{"compound": "Mo thermal ALD on Mo(110) with Mo(C6H6)2 as the precursor and HCOOH as the co-reactant", "system": "doses: 10 Pa for 2 s then 100 Pa for 10 s, with 5 s purges", "method": "a mean-field microkinetic model on RPBE//rev-vdW-DF2 (worse than guessing on published processes)", "remark": "this model missed its lab check; the model has no sink for the precursor's carbon, so any that stays limits growth; saturation is unsure, as dense layers rebuild the surface; self-limited growth, with solid Mo4O11 favoured; growth that counts as self-limited may still rise with the dose", "net areal density of Mo atoms added per cycle at 200 °C [atoms/nm²]": 8.4}
{"compound": "Mo(CO)6/Si2Cl6/H2 thermal ALD of MoSi2 on Si-terminated hexagonal MoSi2(10-11)", "system": "doses: 10 Pa for 2 s then 100 Pa for 10 s then 100 Pa for 10 s, with 5 s purges", "method": "a mean-field microkinetic model on RPBE//rev-vdW-DF2 (worse than guessing on published processes)", "remark": "this model missed its lab check; the model has no sink for the precursor's carbon, so any that stays limits growth; no growth of MoSi2; that may be false, as this functional puts deposition too far uphill", "net areal density of Mo atoms added per cycle at 400 °C [atoms/nm²]": 0.00, "net areal density of Si atoms added per cycle at 400 °C [atoms/nm²]": 0.00}